DFT results

When Cs2 F6 Tc1 (P-3m1) is calculated with r2SCAN, the slope of Eg versus pressure is -14.4 meV/GPa, the calculated band gap volume deformation potential is 0.36 eV, the calculated slope of the minimum direct gap vs. ln(V/V0) is 0.33 eV, the slope of ln(magnetic moment) vs. ln(volume) is 0.01 and the bulk modulus (K) is 24.9 GPa.
We ran r2SCAN on Cs1 Ga1 H2 (Pnma) and found that its slope of Eg versus pressure is -3.7 meV/GPa, its calculated band gap volume deformation potential is 0.05 eV, its calculated slope of the minimum direct gap vs. ln(V/V0) is -0.54 eV and its bulk modulus (K) is 14.9 GPa.
When Bi2TiO5 (Cmcm) is calculated with r2SCAN, the slope of Eg versus pressure is -106 meV/GPa, the calculated band gap volume deformation potential is 7.36 eV, the calculated slope of the minimum direct gap vs. ln(V/V0) is 6.61 eV and the bulk modulus (K) is 69.2 GPa.
When AgReF6 (R-3) is calculated with r2SCAN, the slope of Eg versus pressure is -70.2 meV/GPa, the calculated band gap volume deformation potential is 1.02 eV, the calculated slope of the minimum direct gap vs. ln(V/V0) is 0.51 eV, the slope of ln(magnetic moment) vs. ln(volume) is -0.03 and the bulk modulus (K) is 14.6 GPa.
We ran r2SCAN on La5 O13 Si3 (P6_3/m) and found that its slope of Eg versus pressure is -0.4 meV/GPa, its calculated band gap volume deformation potential is 0.05 eV, its calculated slope of the minimum direct gap vs. ln(V/V0) is -0.27 eV and its bulk modulus (K) is 126 GPa.
We ran r2SCAN on anhydrite (calcium sulfate) and found that its slope of Eg versus pressure is 77.7 meV/GPa, its calculated band gap volume deformation potential is -5.32 eV, its calculated slope of the minimum direct gap vs. ln(V/V0) is -6.06 eV and its bulk modulus (K) is 68.5 GPa. Experimentally, CaSO4 (Cmcm) has a bulk modulus of 54.9 GPa (anhydrite, 298 K, adiabatic, Voigt-Reuss-Hill average).
We ran r²SCAN+rVV10 on gallium antimonide and found that its slope of Eg versus pressure is 136 meV/GPa, its calculated band gap volume deformation potential is -7.63 eV, its calculated slope of the minimum direct gap vs. ln(V/V0) is -7.63 eV and its bulk modulus (K) is 56.0 GPa. Experimentally, GaSb (F-43m) has a pressure slope of the gap of 140 meV/GPa (zincblende, 300 K) and a bulk modulus of 57 GPa (zincblende).
When F6 O2 P1 Sb1 (P-1) is calculated with r²SCAN+rVV10, the slope of Eg versus pressure is -9.2 meV/GPa, the calculated band gap volume deformation potential is 0.14 eV, the calculated slope of the minimum direct gap vs. ln(V/V0) is -0.23 eV and the bulk modulus (K) is 15.4 GPa.
We ran r2SCAN on LaTaO4 (P2/c) and found that its slope of Eg versus pressure is 7.4 meV/GPa, its calculated band gap volume deformation potential is -1.05 eV, its calculated slope of the minimum direct gap vs. ln(V/V0) is -0.99 eV and its bulk modulus (K) is 142 GPa.
When LiLa4CuO8 (Cmmm) is calculated with r2SCAN, the slope of Eg versus pressure is 3.6 meV/GPa, the calculated band gap volume deformation potential is -0.54 eV, the calculated slope of the minimum direct gap vs. ln(V/V0) is -0.65 eV and the bulk modulus (K) is 150 GPa.
We ran r2SCAN on K1 Nb1 Nd2 O6 (C2/m) (remark: 4f levels left out) and found that its slope of Eg versus pressure is 8.7 meV/GPa, its calculated band gap volume deformation potential is -0.94 eV, its calculated slope of the minimum direct gap vs. ln(V/V0) is -0.85 eV and its bulk modulus (K) is 108 GPa.
We ran r2SCAN on Sr2BiAlS5 (Cmc21) and found that its slope of Eg versus pressure is -18.0 meV/GPa, its calculated band gap volume deformation potential is 0.86 eV, its calculated slope of the minimum direct gap vs. ln(V/V0) is 0.38 eV and its bulk modulus (K) is 47.9 GPa.